Relaxed structures from a DFT study of Ta on Si's site at the Lomer edge dislocation in Si (Fd-3m)

They can include metastable forms and reference structures, such as a clean host or a free molecule. Learned potentials proposed many of the starting structures, and made any amorphous part.

The defect in the dipole's cell (Si559Ta, charge +1), relaxed in r2SCAN:
560
Lattice="19.118 -19.3038 -1.9265 19.1181 19.3038 1.9234 0 0 15.3992" pbc="T T T"
Si 19.196 -17.247 -0.002
Si 21.213 -15.864 -0.002
Si 17.386 -15.839 -0.002
Si 15.888 -11.677 -0.003
Si 19.623 -11.737 -0.003
Si 23.466 -11.732 -0.003
Si 12.111 -11.567 -0.009
Si 25.447 -10.369 -0.002
Si 14.037 -10.299 -0.006
Si 17.78 -10.314 -0.003
Si 21.548 -10.343 -0.003
Si 8.273 -6.474 -0.003
Si 12.109 -6.48 -0.004
Si 15.826 -6.307 -0.002
Si 19.538 -6.181 -0.003
Si 23.403 -6.163 -0.003
Si 27.36 -6.04 -0.001
Si 31.286 -6.043 0
Si 10.193 -5.239 -0.002
Si 6.493 -5.022 -0.002
Si 13.894 -5.028 -0.002
Si 17.581 -4.811 -0.002
Si 21.408 -4.792 -0.004
Si 25.299 -4.742 0.001
Si 33.341 -4.738 -0.001
Si 29.327 -4.585 0.003
Si 9.006 -1.242 -0.001
Si 11.389 -1.244 -0.001
Si 5.41 -0.764 0
Si 14.987 -0.763 -0.002
Si 1.539 -0.707 0
Si 18.871 -0.694 -0.011
Si 35.901 -0.664 -0.003
Si 22.76 -0.591 -0.042
Si 26.778 -0.623 0.039
Si 31.959 -0.545 -0.001
Si 24.744 0.748 0.121
Si 18.85 -18.59 1.924
Si 17.577 -14.482 1.923
Si 21.392 -14.494 1.923
Si 19.529 -13.103 1.923
Si 23.393 -13.134 1.923
Si 15.826 -12.987 1.924
Si 10.176 -9.039 1.908
Si 14.043 -9.014 1.92
Si 17.783 -8.976 1.922
Si 21.55 -8.951 1.921
Si 25.449 -8.934 1.923
Si 29.315 -8.929 1.923
Si 12.109 -7.766 1.915
Si 8.262 -7.749 1.922
Si 15.888 -7.623 1.922
Si 19.63 -7.553 1.92
Si 23.47 -7.567 1.922
Si 27.378 -7.487 1.924
Si 10.197 -3.994 1.923
Si 6.586 -3.722 1.924
Si 13.805 -3.727 1.924
Si 17.4 -3.448 1.918
Si 21.245 -3.395 1.902
Si 25.189 -3.339 1.922
Si 33.47 -3.341 1.923
Si 29.348 -3.138 1.937
Si 8.509 -2.477 1.923
Si 11.886 -2.478 1.924
Si 4.989 -2.098 1.925
Si 15.403 -2.1 1.923
Si 19.213 -2.036 1.918
Si 23.1 -1.971 1.913
Si 35.573 -2.017 1.923
Si 31.578 -1.895 1.926
Si 7.937 1.896 1.924
Si 12.449 1.894 1.924
Si 3.936 2.023 1.925
Si 16.45 2.024 1.925
Si 20.309 2.07 1.934
Si 34.518 2.102 1.922
Si 27.618 2.468 1.923
Si 30.999 2.481 1.924
Si 10.191 3.11 1.924
Si 6.041 3.344 1.924
Si 14.341 3.344 1.924
Si 18.285 3.445 1.925
Si 22.112 3.475 1.926
Si 25.7 3.721 1.918
Si 32.921 3.726 1.921
Si 29.304 3.988 1.919
Si 8.255 7.483 1.924
Si 12.129 7.483 1.925
Si 16.034 7.575 1.926
Si 19.862 7.592 1.941
Si 23.614 7.625 1.922
Si 27.342 7.692 1.886
Si 10.192 8.925 1.924
Si 14.054 8.935 1.925
Si 17.941 8.975 1.931
Si 21.723 8.988 1.922
Si 25.456 9.008 1.92
Si 29.279 8.973 1.902
Si 23.683 12.995 1.922
Si 16.114 13.14 1.925
Si 19.978 13.112 1.924
Si 18.115 14.501 1.924
Si 21.93 14.49 1.923
Si 27.118 -1.943 1.964
Si 24.102 2.105 1.976
Si 19.198 -17.246 3.848
Si 21.214 -15.864 3.848
Si 17.39 -15.838 3.848
Si 15.895 -11.673 3.85
Si 19.626 -11.735 3.848
Si 23.466 -11.731 3.848
Si 12.122 -11.559 3.849
Si 25.447 -10.369 3.848
Si 14.046 -10.293 3.849
Si 21.55 -10.341 3.848
Si 8.276 -6.476 3.849
Si 12.102 -6.494 3.848
Si 15.826 -6.307 3.846
Si 19.541 -6.174 3.838
Si 23.4 -6.163 3.846
Si 27.357 -6.038 3.847
Si 10.195 -5.24 3.849
Si 6.494 -5.024 3.849
Si 13.888 -5.037 3.847
Si 17.58 -4.808 3.844
Si 21.413 -4.782 3.835
Si 25.292 -4.741 3.848
Si 33.34 -4.736 3.848
Si 9.004 -1.244 3.849
Si 11.385 -1.246 3.849
Si 5.411 -0.764 3.85
Si 14.975 -0.767 3.848
Si 1.541 -0.707 3.85
Si 18.85 -0.704 3.849
Si 35.906 -0.664 3.847
Si 31.966 -0.542 3.849
Si 7.546 0.545 3.849
Si 12.841 0.544 3.849
Si 3.604 0.67 3.85
Si 16.782 0.668 3.849
Si 34.099 0.77 3.847
Si 28.129 1.244 3.85
Si 30.509 1.246 3.849
Si 10.192 4.571 3.849
Si 6.167 4.742 3.849
Si 14.217 4.741 3.849
Si 25.604 5.022 3.847
Si 33.016 5.028 3.847
Si 29.307 5.235 3.845
Si 8.229 6.035 3.849
Si 12.153 6.035 3.849
Si 16.106 6.17 3.849
Si 19.97 6.205 3.85
Si 23.682 6.316 3.848
Si 27.386 6.468 3.843
Si 31.228 6.471 3.845
Si 21.726 10.324 3.847
Si 25.458 10.292 3.846
Si 19.881 11.745 3.848
Si 23.616 11.682 3.846
Si 22.12 15.846 3.848
Si 18.295 15.871 3.849
Si 20.311 17.253 3.848
Si 17.786 -10.308 3.85
Si 31.287 -6.046 3.852
Si 29.329 -4.591 3.857
Si 22.726 -0.655 3.857
Si 26.684 -0.552 3.854
Si 20.658 0.716 3.852
Si 24.541 0.759 3.876
Si 18.109 4.814 3.851
Si 21.926 4.829 3.853
Si 14.061 10.368 3.85
Si 17.951 10.36 3.855
Si 16.034 11.742 3.852
Si 12.135 11.815 3.851
Si 18.85 -18.59 5.773
Si 17.577 -14.482 5.773
Si 21.392 -14.494 5.773
Si 19.529 -13.103 5.773
Si 23.393 -13.134 5.772
Si 15.825 -12.987 5.774
Si 10.177 -9.038 5.789
Si 14.046 -9.01 5.777
Si 17.79 -8.966 5.774
Si 21.55 -8.948 5.773
Si 25.449 -8.933 5.773
Si 29.314 -8.929 5.772
Si 12.111 -7.764 5.782
Si 8.263 -7.748 5.776
Si 15.892 -7.617 5.775
Si 23.47 -7.565 5.773
Si 19.639 -7.537 5.773
Si 27.376 -7.485 5.772
Si 10.194 -3.995 5.774
Si 6.585 -3.722 5.774
Si 13.801 -3.73 5.772
Si 17.389 -3.456 5.772
Si 21.218 -3.431 5.773
Si 25.172 -3.344 5.772
Si 33.468 -3.34 5.773
Si 29.329 -3.119 5.772
Si 8.507 -2.478 5.773
Si 11.883 -2.479 5.774
Si 4.989 -2.098 5.774
Si 15.398 -2.103 5.772
Si 19.199 -2.05 5.773
Si 23.065 -2.029 5.773
Si 35.572 -2.017 5.772
Si 27.072 -1.905 5.772
Si 31.574 -1.894 5.773
Si 7.937 1.896 5.774
Si 12.447 1.894 5.774
Si 3.937 2.023 5.774
Si 16.448 2.023 5.773
Si 20.305 2.064 5.773
Si 24.104 2.111 5.773
Si 34.522 2.103 5.772
Si 27.624 2.476 5.772
Si 31.004 2.482 5.773
Si 10.191 3.11 5.774
Si 6.042 3.344 5.774
Si 14.341 3.343 5.774
Si 18.286 3.441 5.773
Si 22.114 3.468 5.773
Si 25.704 3.723 5.773
Si 32.925 3.727 5.772
Si 29.311 3.992 5.772
Si 8.256 7.483 5.774
Si 12.131 7.482 5.774
Si 16.038 7.572 5.773
Si 19.877 7.572 5.773
Si 23.614 7.628 5.773
Si 27.374 7.741 5.772
Si 10.193 8.925 5.774
Si 14.057 8.932 5.773
Si 17.952 8.963 5.774
Si 21.724 8.989 5.773
Si 25.457 9.012 5.773
Si 29.306 9.005 5.772
Si 23.685 12.994 5.772
Si 16.112 13.144 5.774
Si 19.98 13.112 5.773
Si 18.115 14.501 5.773
Si 21.932 14.489 5.773
Si 19.196 -17.247 7.698
Si 21.213 -15.864 7.698
Si 17.387 -15.839 7.698
Si 15.89 -11.673 7.699
Si 19.623 -11.735 7.698
Si 23.465 -11.731 7.697
Si 12.112 -11.566 7.706
Si 25.446 -10.369 7.697
Si 14.038 -10.297 7.702
Si 17.782 -10.309 7.697
Si 21.548 -10.341 7.697
Si 8.274 -6.474 7.701
Si 12.11 -6.479 7.702
Si 15.829 -6.304 7.702
Si 19.543 -6.172 7.708
Si 23.4 -6.162 7.699
Si 27.357 -6.037 7.698
Si 31.287 -6.046 7.692
Si 10.194 -5.239 7.7
Si 6.493 -5.022 7.7
Si 13.895 -5.027 7.7
Si 17.583 -4.805 7.702
Si 21.414 -4.781 7.711
Si 25.293 -4.74 7.697
Si 33.341 -4.739 7.696
Si 29.33 -4.59 7.688
Si 9.004 -1.244 7.698
Si 11.386 -1.246 7.699
Si 5.411 -0.764 7.699
Si 14.975 -0.767 7.697
Si 1.541 -0.707 7.699
Si 18.85 -0.704 7.698
Si 22.726 -0.655 7.689
Si 35.906 -0.664 7.696
Si 26.685 -0.552 7.69
Si 31.966 -0.542 7.695
Si 7.546 0.545 7.699
Si 12.841 0.544 7.698
Si 3.604 0.67 7.699
Si 16.782 0.668 7.697
Si 20.658 0.716 7.694
Si 24.541 0.759 7.669
Si 34.099 0.77 7.696
Si 28.129 1.244 7.695
Si 30.509 1.247 7.697
Si 10.192 4.571 7.699
Si 6.167 4.742 7.699
Si 14.217 4.741 7.698
Si 18.109 4.814 7.696
Si 21.926 4.829 7.694
Si 25.604 5.022 7.698
Si 33.015 5.028 7.698
Si 29.307 5.235 7.7
Si 8.229 6.035 7.699
Si 12.153 6.034 7.699
Si 16.106 6.17 7.698
Si 19.97 6.205 7.697
Si 23.682 6.316 7.698
Si 27.386 6.468 7.702
Si 31.228 6.471 7.699
Si 21.727 10.324 7.698
Si 25.459 10.293 7.699
Si 14.063 10.365 7.698
Si 17.952 10.36 7.693
Si 16.035 11.742 7.696
Si 19.881 11.745 7.698
Si 23.616 11.682 7.699
Si 12.138 11.81 7.699
Si 22.12 15.845 7.698
Si 18.295 15.871 7.698
Si 20.311 17.253 7.698
Si 18.846 -18.591 9.623
Si 17.569 -14.483 9.623
Si 21.388 -14.494 9.623
Si 19.524 -13.104 9.623
Si 23.391 -13.134 9.622
Si 15.817 -12.988 9.623
Si 10.181 -9.029 9.628
Si 14.045 -9.01 9.624
Si 17.784 -8.975 9.625
Si 21.551 -8.951 9.623
Si 25.449 -8.934 9.622
Si 29.315 -8.929 9.622
Si 12.114 -7.758 9.625
Si 8.259 -7.75 9.626
Si 15.89 -7.621 9.624
Si 19.631 -7.552 9.625
Si 23.471 -7.566 9.623
Si 27.378 -7.486 9.621
Si 10.197 -3.992 9.624
Si 6.586 -3.72 9.624
Si 13.807 -3.723 9.625
Si 17.401 -3.446 9.628
Si 21.246 -3.393 9.644
Si 25.189 -3.339 9.623
Si 33.471 -3.342 9.621
Si 29.349 -3.138 9.607
Si 8.508 -2.476 9.624
Si 11.886 -2.477 9.624
Si 4.988 -2.097 9.624
Si 15.405 -2.097 9.624
Si 19.214 -2.035 9.629
Si 23.101 -1.97 9.634
Si 35.572 -2.018 9.621
Si 27.119 -1.943 9.581
Si 31.578 -1.896 9.618
Si 7.937 1.896 9.624
Si 12.449 1.894 9.624
Si 3.936 2.023 9.624
Si 16.45 2.023 9.622
Si 20.309 2.07 9.612
Si 24.102 2.105 9.57
Si 34.518 2.102 9.622
Si 27.618 2.468 9.622
Si 30.999 2.481 9.621
Si 10.191 3.11 9.624
Si 6.041 3.344 9.623
Si 14.341 3.344 9.624
Si 18.285 3.445 9.621
Si 22.113 3.475 9.62
Si 25.7 3.722 9.627
Si 32.922 3.726 9.623
Si 29.304 3.988 9.626
Si 8.255 7.483 9.624
Si 12.129 7.483 9.623
Si 16.035 7.574 9.622
Si 19.862 7.593 9.605
Si 23.615 7.625 9.623
Si 10.192 8.925 9.623
Si 14.055 8.933 9.624
Si 17.941 8.976 9.616
Si 21.724 8.988 9.624
Si 25.457 9.008 9.625
Si 29.28 8.974 9.641
Si 23.683 12.996 9.623
Si 16.114 13.14 9.623
Si 19.978 13.112 9.623
Si 18.115 14.501 9.623
Si 21.93 14.49 9.623
Si 27.342 7.692 9.659
Si 24.746 0.748 11.424
Si 19.185 -17.246 11.548
Si 21.206 -15.865 11.547
Si 17.372 -15.84 11.547
Si 15.889 -11.676 11.548
Si 19.624 -11.737 11.548
Si 23.466 -11.732 11.547
Si 12.116 -11.561 11.548
Si 25.447 -10.369 11.547
Si 14.041 -10.296 11.548
Si 17.781 -10.314 11.548
Si 21.549 -10.343 11.547
Si 8.273 -6.473 11.549
Si 12.109 -6.479 11.549
Si 15.827 -6.306 11.549
Si 19.538 -6.18 11.549
Si 23.403 -6.162 11.548
Si 27.36 -6.039 11.546
Si 31.286 -6.043 11.546
Si 10.193 -5.238 11.549
Si 6.492 -5.021 11.549
Si 13.894 -5.027 11.549
Si 17.581 -4.81 11.548
Si 21.409 -4.791 11.55
Si 25.299 -4.741 11.544
Si 33.341 -4.738 11.546
Si 29.327 -4.585 11.542
Si 9.006 -1.241 11.548
Si 11.389 -1.243 11.549
Si 5.41 -0.764 11.549
Si 14.988 -0.762 11.549
Si 1.539 -0.707 11.55
Si 35.902 -0.665 11.547
Si 26.779 -0.623 11.506
Si 31.96 -0.545 11.546
Si 7.545 0.546 11.549
Si 12.848 0.547 11.549
Si 3.602 0.67 11.549
Si 16.797 0.678 11.549
Si 34.093 0.768 11.545
Si 30.507 1.249 11.548
Si 10.19 4.572 11.549
Si 6.165 4.742 11.549
Si 14.213 4.743 11.548
Si 18.101 4.824 11.54
Si 21.879 4.885 11.502
Si 33.004 5.028 11.548
Si 8.228 6.035 11.549
Si 12.15 6.036 11.548
Si 16.097 6.175 11.55
Si 19.936 6.242 11.528
Si 23.683 6.305 11.546
Si 21.723 10.324 11.548
Si 14.06 10.369 11.547
Si 17.953 10.357 11.547
Si 16.035 11.74 11.548
Si 19.879 11.746 11.548
Si 23.614 11.683 11.548
Si 12.134 11.816 11.546
Si 22.12 15.846 11.548
Si 18.295 15.871 11.548
Si 20.311 17.254 11.548
Si 18.871 -0.693 11.558
Si 22.761 -0.59 11.59
Si 20.673 0.756 11.554
Si 28.13 1.241 11.551
Si 25.526 4.888 11.63
Si 29.281 5.222 11.558
Si 27.314 6.382 11.584
Si 31.207 6.46 11.554
Si 25.453 10.291 11.55
Si 18.846 -18.591 13.473
Si 17.569 -14.484 13.472
Si 21.388 -14.494 13.472
Si 19.524 -13.105 13.472
Si 23.391 -13.135 13.472
Si 15.816 -12.99 13.472
Si 10.181 -9.029 13.468
Si 14.045 -9.01 13.472
Si 17.784 -8.975 13.473
Si 21.552 -8.951 13.472
Si 25.45 -8.934 13.472
Si 29.315 -8.929 13.472
Si 12.114 -7.759 13.471
Si 8.259 -7.75 13.472
Si 15.891 -7.621 13.473
Si 19.632 -7.552 13.472
Si 23.472 -7.566 13.472
Si 27.379 -7.486 13.472
Si 10.196 -3.992 13.473
Si 6.586 -3.72 13.474
Si 13.806 -3.724 13.473
Si 17.393 -3.454 13.473
Si 21.225 -3.417 13.472
Si 25.19 -3.348 13.472
Si 33.469 -3.343 13.472
Si 29.343 -3.134 13.472
Si 8.509 -2.475 13.473
Si 11.885 -2.477 13.474
Si 4.988 -2.097 13.474
Si 15.404 -2.099 13.473
Si 19.205 -2.046 13.473
Si 23.089 -2.012 13.473
Si 35.571 -2.018 13.472
Si 27.102 -1.93 13.472
Si 31.576 -1.896 13.472
Ta 23.545 1.515 13.471
Si 7.936 1.896 13.474
Si 12.456 1.896 13.474
Si 3.932 2.023 13.474
Si 16.471 2.03 13.474
Si 20.366 2.123 13.474
Si 34.495 2.105 13.471
Si 27.5 2.435 13.472
Si 30.954 2.496 13.472
Si 10.193 3.111 13.474
Si 6.039 3.344 13.473
Si 14.35 3.349 13.474
Si 25.352 3.359 13.472
Si 18.298 3.472 13.473
Si 22.128 3.651 13.472
Si 32.892 3.727 13.471
Si 29.209 3.958 13.472
Si 8.255 7.483 13.474
Si 12.129 7.483 13.474
Si 16.033 7.577 13.473
Si 19.868 7.582 13.473
Si 23.605 7.618 13.472
Si 27.355 7.71 13.472
Si 10.192 8.925 13.474
Si 14.053 8.937 13.473
Si 17.945 8.97 13.473
Si 21.722 8.989 13.472
Si 25.45 9.002 13.472
Si 29.289 8.986 13.472
Si 23.682 12.996 13.472
Si 16.114 13.14 13.473
Si 19.978 13.112 13.473
Si 18.114 14.501 13.473
Si 21.93 14.49 13.473
Si 25.525 4.888 15.314
Si 7.545 0.545 15.399
Si 12.848 0.546 15.398
Si 3.602 0.67 15.399
Si 16.796 0.676 15.397
Si 20.672 0.755 15.392
Si 34.092 0.768 15.397
Si 28.13 1.241 15.393
Si 30.507 1.25 15.396
Si 10.19 4.572 15.398
Si 6.165 4.742 15.398
Si 14.213 4.743 15.399
Si 18.101 4.824 15.407
Si 21.879 4.885 15.442
Si 33.003 5.026 15.395
Si 29.281 5.221 15.385
Si 8.228 6.035 15.398
Si 12.15 6.036 15.399
Si 16.097 6.176 15.398
Si 19.937 6.242 15.418
Si 23.683 6.305 15.399
Si 27.314 6.381 15.359
Si 31.207 6.46 15.389
Si 21.723 10.324 15.397
Si 25.453 10.291 15.394
Si 14.06 10.369 15.399
Si 17.953 10.357 15.4
Si 16.035 11.74 15.399
Si 19.879 11.746 15.398
Si 23.613 11.683 15.397
Si 12.134 11.817 15.399
Si 22.119 15.846 15.398
Si 18.294 15.87 15.398
Si 20.31 17.253 15.398
